Simulation summary

alpha-boron [R-3m] was studied in HSE12s, where its lowest optical phonon at the zone centre (negative if imaginary) equals 510.8 cm⁻¹. intermetallic Ru2Ni [P-62m] was studied in DFT (PBEsol), where its lowest optical phonon at the zone centre (negative if imaginary) equals 179.5 cm⁻¹, its resistivity from phonons at 300 K (in the basal plane) equals 27.17 μΩ cm, its resistivity from phonons at 300 K (along c) equals 19.45 μΩ cm, its electron-phonon coupling constant λ equals 0.492 and its electrons' mean free path at 300 K equals 3.274 nm. Within r2SCAN meta-GGA, intermetallic Ca3Sc2Os [P4/mmm] is found to have a lowest optical phonon at the zone centre (negative if imaginary) of 45.13 cm⁻¹. Within CHGNet 0.3.0 (machine-learned potential), CuMnAs (copper manganese arsenide) [P4/nmm] (biaxial ε∥ = -2%, (001) plane) (remark: not the ground state) is found to have a lowest optical phonon at the zone centre (negative if imaginary) of 53.96 cm⁻¹. Within SOGGA, BSi2As [I-42d] (biaxial ε∥ = -0.5%, (100) plane) is found to have a lowest optical phonon at the zone centre (negative if imaginary) of 138.3 cm⁻¹. Within DFT (PBEsol), Cs4TlBr5 [I4] (+1% biaxial strain in the (001) plane, other dimensions held) is found to have a lowest optical phonon at the zone centre (negative if imaginary) of 29.94 cm⁻¹, a mean electronic relative permittivity of 2.941, a long-wavelength refractive index (mean over directions) of 1.715 and a birefringence (extraordinary less ordinary index) of 0.000. Within r2SCAN+D3(BJ), Lu2ZrN2 (lutetium zirconium nitride) [R-3m] is found to have a lowest optical phonon at the zone centre (negative if imaginary) of 80.21 cm⁻¹. Within DFT (PBEsol), Au2ZnSiS4 [I-4] is found to have a lowest optical phonon at the zone centre (negative if imaginary) of -25.77 cm⁻¹. intermetallic RhPt [R-3m] was studied in HSE06 hybrid DFT, where its lowest optical phonon at the zone centre (negative if imaginary) equals 56.53 cm⁻¹. Within r2SCAN meta-GGA, HfTi3Ge2 [I4mm] is found to have a lowest optical phonon at the zone centre (negative if imaginary) of 106.2 cm⁻¹. intermetallic TaVGa [Imma] ((100) biaxial strain, ε∥ = +1%, ε⊥ = 0) was studied in r2SCAN meta-GGA, where its lowest optical phonon at the zone centre (negative if imaginary) equals 104.3 cm⁻¹. VPd2Cu [P4/mmm] was studied in DFT (PBEsol), where its lowest optical phonon at the zone centre (negative if imaginary) equals 108.8 cm⁻¹. Ag2ZnSiS2Se2 [Fmm2] was studied in DFT (PBEsol), where its lowest optical phonon at the zone centre (negative if imaginary) equals 40.69 cm⁻¹. intermetallic Cu5Sn [R32] was studied in MACE-MPA-0 (machine-learned potential), where its lowest optical phonon at the zone centre (negative if imaginary) equals 79.15 cm⁻¹. Cu2Zn3 [R-3m] was studied in PET-MAD-S 1.6 (machine-learned potential), where its lowest optical phonon at the zone centre (negative if imaginary) equals 99.36 cm⁻¹. Within r2SCAN meta-GGA, CdZnSi2SbP3 [P1] (at 6 GPa) is found to have a lowest optical phonon at the zone centre (negative if imaginary) of 63.78 cm⁻¹.